DFT results

Task: estimate the r²SCAN result for the neutral silver vacancy (VAg) (site 2 of 3) in tetragonal intermetallic Ag5Al (space group P4/mmm) (24-atom cell, Ag-rich).
Answer: defect formation energy 0.8 eV

Task: estimate the PBEsol result for a neutral gold-on-nickel antisite defect (AuNi) in tetragonal intermetallic NiAu4Cu2 (space group I4/mmm) (28-atom cell, from the pure elements).
Answer: defect formation energy 0.3 eV

Q: What does PET-OMat-S (machine-learned potential) give for the neutral palladium vacancy (VPd) (site 3 of 4) in tetragonal ZrPd9Sb2 (zirconium palladium antimonide) (space group P4/mmm) (24-atom cell, from the pure elements)?
A: The defect formation energy is 0.9 eV.

Task: estimate the PET-MAD-S 1.6 (machine-learned potential) result for a neutral N vacancy (site 1 of 2) in ScInAlN3 (space group C2/c) (36-atom cell, from the pure elements).
Answer: defect formation energy 2.6 eV